First-principles data

We ran LDA (VWN) on a 2D slab of vulcanite cupric telluride (thickness of 4 layers) and found that its mean density of states in a window of roughly ±0.2 eV centred on EF is 0.386 states/eV per atom.